{"compound": "Ti2HfO2", "space_group": "Cmmm", "method": "r2SCAN", "ρ [g/cc]": 8.43, "ΔE vs. competing phases [meV per atom]": 82, "atomization energy per atom [eV/atom]": 6.56, "electronic density of states at the Fermi level N(E_F) [per eV per atom]": 0.31}